Computed values

r²SCAN+U run on CrRhSnO6 in P42nm finished: B0 = 224 GPa
DFT (r2SCAN) run on AgSc6Te2 in P-62m finished: average volume of scandium atoms by Bader partitioning = 15.2 Å^3, average volume of silver atoms by Bader partitioning = 37.2 Å^3, average volume of tellurium atoms by Bader partitioning = 37.7 Å^3